Simulation summary

When CHCCHCHCO on the (111) surface of platinum is calculated with optB88-vdW//rev-vdW-DF2 (remark: the same calculation in rev-vdW-DF2 missed its lab check), the formation energy relative to CH$_4$(g), H$_2$O(g) and H$_2$(g) is 5.65 eV. We ran HISS on a Si vacancy near the interface of Al2O3 on Si(001) (3.0 Å into the Si from interface 2, the lower (001) face of Si against Al2O3, at a site bonded to 4 Si, Fermi level at the VBM of Si, against Si) (remark: one site in one model; includes a wider rearrangement of the stack; not checked against measurements) and found that its formation energy of the defect with charge q = -2 is 6.80 eV.